First-principles data

| formula | symmetry | system | method | remark | result |
|---|---|---|---|---|---|
| gaseous Ca(OH)2 | - | name: dihydroxocalcium | binary-encounter-Bethe (BEB) theory on G0W0 levels//ωB97X-D3(BJ) | not checked against measurements | total ionisation cross section σ_ion for 70 eV electrons 7.88 Å²; total ionisation cross section σ_ion for 100 eV electrons 7.72 Å²; total ionisation cross section σ_ion for 200 eV electrons 6.26 Å²; total ionisation cross section σ_ion for 500 eV electrons 3.74 Å²; total ionisation cross section σ_ion for 1000 eV electrons 2.28 Å² |
| rhombohedral Bi₂Te₃ | - | Br_Te, on the 3a site with 6 Bi neighbours at a mean 3.27 Å | r²SCAN+rVV10 with HSE06 band edges + a hydrogenic model with r²SCAN's band mass | spin-orbit coupling matters here, and is left out; this method missed its lab check | (+/0) thermodynamic transition level above the valence band edge 0.84 eV; (+/0) thermodynamic transition level below the conduction band edge 0.00 eV |
| gaseous Ga(PH3) | - | name: (phosphine)gallium | binary-encounter-Bethe (BEB) theory on G0W0 levels//ωB97X-D3(BJ) | not checked against measurements | total ionisation cross section σ_ion for 8 eV electrons 1.14 Å²; total ionisation cross section σ_ion for 10 eV electrons 1.97 Å²; total ionisation cross section σ_ion for 12 eV electrons 2.87 Å²; total ionisation cross section σ_ion for 15 eV electrons 4.20 Å²; total ionisation cross section σ_ion for 20 eV electrons 6.34 Å²; total ionisation cross section σ_ion for 30 eV electrons 8.71 Å² |
| gaseous SiHBr2 | - | name: dibromosilyl radical | binary-encounter-Bethe (BEB) theory on G0W0 levels//ωB97X-D3(BJ) | not checked against measurements | total ionisation cross section σ_ion for 70 eV electrons 12.2 Å²; total ionisation cross section σ_ion for 100 eV electrons 11.3 Å²; total ionisation cross section σ_ion for 200 eV electrons 8.30 Å²; total ionisation cross section σ_ion for 500 eV electrons 4.59 Å²; total ionisation cross section σ_ion for 1000 eV electrons 2.71 Å² |
| extra Sr atom in amorphous sp²-bonded BN | - | charge +2, mean over cells | r²SCAN | not checked against measurements; the glass is a bond-switching model; the glass settles at the lowest site, which raises the barrier | ΔE‡ for 10 Å migration from the lowest-energy site 2.96 eV |
| the transition state of the gas-phase ligand exchange IrCl3 + SiH3N(CH3)2 → Ir(N(CH3)2)Cl2 + SiH3Cl | - | triplet path | ωB97X-D3(BJ) | - | modulus of the imaginary frequency ω‡ 166 1/cm; Hirshfeld charge of the first reactant fragment -0.11 e; net unpaired spin population on the atoms from the first reactant 1.78 |
| bare Ir(111) | - | ordered monolayer of the thiol C11H24OS (R-SH → RS* + ½ H2, R = 11-hydroxyundecyl) | r²SCAN+rVV10 on rev-vdW-DF2 geometries | not checked against measurements; a thicker slab probably binds a little more strongly; a small difference, which magnifies errors | differential reaction energy per molecule from 3.93 to 4.49 molecules/nm² (negative = favorable) -2.7 eV; differential reaction energy per molecule from 4.49 to 5.24 molecules/nm² (negative = favorable) -1.1 eV |
| a-InGaZnO (In:Ga:Zn = 2:3:1) | - | Ga atom (with a share of the trapped electrons; neighbours O at 1.84, 1.92 and 1.93 Å; nearest metal In at 2.75 Å; 1.98 Å from the defect) at an O vacancy (charge 0; the missing O was bonded to 1 In, 1 Ga and 1 Zn; nearest metals In at 1.8 Å, Ga at 2.0 Å, Zn at 2.2 Å, In at 3.3 Å and In at 3.5 Å) | LAK on r²SCAN geometries | such values missed their lab check; a learned potential made the glass; includes a lasting rearrangement of the glass; the sign means little, as η is near 1 | ⁷¹Ga NMR quadrupolar coupling parameter C_Q -16.6 MHz; electric-field-gradient (EFG) asymmetry η 0.90 |
| bare rutile TiO2(110) | - | ordered monolayer of the thiol C12H23F3S (R-SH → RS* + H*, R = 12,12,12-trifluorododecyl, H* on a surface anion) | rev-vdW-DF2 | not checked against measurements; sensitive to the slab's thickness; a small difference, which magnifies errors | differential reaction energy per molecule from 2.61 to 3.49 molecules/nm² (negative = favorable) -1.2 eV |
| zinc-blende InP | F-43m, no. 216 | v_In-P_In complex, charge 0, spin 1/2, about Cs symmetry, nucleus: In with 4 P at 2.55 to 2.58 Å, 2.55 Å from the atom with the most spin, mean of 2 alike | HSE | a lower, rearranged state exists; the isotropic part lacks core polarization | A(¹¹⁵In) principal value (smallest in magnitude) -90.2 MHz; principal ¹¹⁵In hyperfine coupling constant of intermediate magnitude -96.0 MHz; largest-magnitude principal component of the indium-115 hyperfine interaction -102 MHz |
| an adlayer of atomic Cl on Al/Cu-terminated θ-CuAl2(101) | - | 1.41 nm² cell | rev-vdW-DF2 | the surface itself rearranges; at best metastable in rev-vdW-DF2; lies above a mixture of thinner and denser layers in rev-vdW-DF2; may be far too high, as forms that rebuild the surface were set aside | electron work function at a surface coverage of 10.7 nm⁻² 5.54 eV; average QTAIM (Bader) charge per adsorbate at 10.7 nm⁻² -0.74 e |
| rutile SnO2 | P42/mnm | interstitial O, net spin 1 μB at charge +1 and 0 μB at charge 0 | HSE | - | configuration coordinate displacement ΔQ for the +1/0 transition 4.19 amu^½ Å; maximum atomic displacement between charge states +1 and 0 0.28 Å |
| the gas-phase protolysis SiH(N(CH3)2)3 + CH3OH → Si(N(CH3)2)3(OCH3) + H2 | - | - | transition-state theory with Eckart tunneling on PBE0-D3(BJ)//ωB97X-D3(BJ) | the same calculation in ωB97M-V missed its lab check on rates | log₁₀[k_∞(100 °C)/(cm³ molec⁻¹ s⁻¹)] -32.3; log₁₀[k_∞(200 °C)/(cm³ molec⁻¹ s⁻¹)] -28.7; log₁₀[k_∞(300 °C)/(cm³ molec⁻¹ s⁻¹)] -26.3; log₁₀[k_∞(400 °C)/(cm³ molec⁻¹ s⁻¹)] -24.6 |
| amorphous In-Ga-Zn oxide (In:Ga:Zn = 1:3:6) | - | Zn atom (bonded to 3 O and 1 H; to 4 O without the defect; 1.75 Å from the defect) at an O vacancy holding one H (charge +1; as H on metal; the missing O was bonded to 1 Ga and 3 Zn; nearest metals Zn at 1.6 Å, Ga at 2.3 Å, Zn at 2.5 Å, Ga at 3.0 Å and Zn at 3.2 Å) | r²SCAN | not checked against measurements; a learned potential made the glass; without the cell's charged background, about 0.2 eV higher per unit of positive charge; with the core hole its sign may differ | ΔE_B(Zn 1s, initial state) with respect to the pristine-film Zn average 0.78 eV; initial-state chemical shift of the Zn 1s XPS binding energy from the same atom's defect-free value 0.08 eV |
| bare (111)-oriented platinum surface | - | Cl atom (bonded to 3 Pt of the surface) of the adsorbed product of the step MoOCl4 → MoOCl3* + Cl*, coverage 0.94 per nm² | r²SCAN ΔSCF on r²SCAN+rVV10 geometries | its lab check passed, but had no case like this; the program warned about the relaxation's electronic state; the product may have lower forms | Cl 2p3/2 BE (vs. E_F, one-point calibration to experiment) 198.49 eV |
| 4H-SiC | P63mc | Fe on Si's site, on the hexagonal site of Si, net spin 4 μB at charge 0 and 5 μB at charge -1 | HISS | such barriers missed their lab check, and real ones can be far lower | activation barrier for capture of a hole at charge -1, Marcus model 0.36 eV |